ordered Ru8Si0.5Ge0.5 in C2/m, No. 12 | r2SCAN meta-GGA | heat of formation: 0.04 eV/atom
Hf4Bi3Sb5 in Fmm2, No. 42 | HSE06 hybrid DFT | heat of formation: -0.33 eV/atom
AuCu2NiSn2 in C2/m | SevenNet-l3i5 (machine-learned potential) | heat of formation: -0.11 eV/atom
Mn2Fe4GeGa in Amm2 | DFT (PBEsol) | heat of formation: -0.11 eV/atom
InGaTe3 in Cc, No. 9 | r2SCAN meta-GGA | heat of formation: -0.43 eV/atom
Sc3In2AlN6 in P2/m, No. 10 | DFT (PBEsol) | heat of formation: -1.10 eV/atom
Cs2TeCl4Br2 in I4/mmm | PET-OMAD-S (machine-learned potential) | heat of formation: -1.32 eV/atom
ZrS2I2 in C2/m, sheet, 1 layer | r2SCAN+D3(BJ)-ATM | heat of formation: -1.26 eV/atom
Rb2Hg2SnI4 in I4/mmm, No. 139 | r2SCAN meta-GGA | heat of formation: -1.03 eV/atom
BaCoGe in P4/nmm, No. 129 | DFT (PBEsol) | heat of formation: -0.41 eV/atom
TiNiGe in P-62m | DFT (PBEsol) | heat of formation: -0.72 eV/atom
AgBi2F8 in C2/m, No. 12 | DFT (PBEsol) | heat of formation: -2.02 eV/atom
In3Al3NP5 in P3m1, No. 156 | PET-OMat-S (machine-learned potential) | heat of formation: -0.32 eV/atom
CdIn4As4Se in R3m, No. 160 | DFT-LDA (remark: doubtful: it includes the strain energy of another functional's geometry) | heat of formation: -0.25 eV/atom
ZrPtZn2 in F-43m, No. 216 | DFT (PBEsol) | heat of formation: -0.61 eV/atom
Sr3Ca5 in Cmmm | PET-OMat-S (machine-learned potential) | heat of formation: 0.02 eV/atom
V3Mo2Rh in P4/mmm, No. 123 | r2SCAN meta-GGA | heat of formation: -0.22 eV/atom
ordered RbCl0.8I0.2 in I4/mmm, No. 139 | vdW-DF-cx (remark: doubtful: it includes the strain energy of another functional's geometry) | heat of formation: -2.02 eV/atom
Cu2ReCo3Si3 in Amm2 | DFT (PBEsol) (remark: doubtful: the cell isn't fully relaxed) | heat of formation: -0.34 eV/atom
Hf2Zr2SnS10 in C2/m, No. 12 | rVV10 | heat of formation: -1.44 eV/atom
CaGa2As2O7 in R32, No. 155 | MACE-MPA-0 (machine-learned potential) | heat of formation: -1.97 eV/atom
HfZr2STe5 in Cm, sheet, 1 layer | TM (remark: doubtful: it includes the strain energy of another functional's geometry) | heat of formation: -0.98 eV/atom
RbKMn2Cl6 in Cmmm | r2SCAN+rVV10 (remark: doubtful: it includes the strain energy of another functional's geometry) | heat of formation: -1.94 eV/atom
PbZrO3 in Pbam, No. 55 | DFT-LDA (remark: doubtful: it includes the strain energy of another functional's geometry) | heat of formation: -2.74 eV/atom